Simulation summary

| Formula | Space group | Theory | Remark | Enthalpy of mixing ΔH_mix from the Cm end members Hf2Nb3CN4 and Hf2Ta3CN4 [meV per atom] |
|---|---|---|---|---|
| Hf2Ta2NbCN4 | Cm | PET-OMat-S (machine-learned potential) | doubtful: the cell and its end members may not have kept one structure | -10.06 |
| Hf2TaNb2CN4 | Cm | DFT-PBE | doubtful: the cell and its end members may not have kept one structure | -11.13 |